First-principles data

According to TPSS, Ag2Au2SbSn [P4mm] has a density of states within about 0.4 eV of the Fermi level of 0.320 states/eV per atom.